Calculated properties

RuCaN3 (space group No. 63) by r2SCAN (remark: doubtful) → energy of formation -0.28 eV/atom
Hf2Sr3Se7 (space group No. 139) by r2SCAN → energy of formation -1.81 eV/atom
MgZn3Cd2S2Se4 (space group Cm) by TM (remark: doubtful: it includes the strain energy of another functional's geometry) → energy of formation -0.73 eV/atom
C4H4Cl2 (space group No. 2) by MS-PBEl (remark: doubtful: it includes the strain energy of another functional's geometry) → energy of formation -0.05 eV/atom